DFT results

compound	space group	system	functional	computed bandgap energy [eV]
Mg2SnHg3Se3Te3	Cm, #8	keeping the Mg2ZnHg3Se3Te3 lattice	HSE	1.5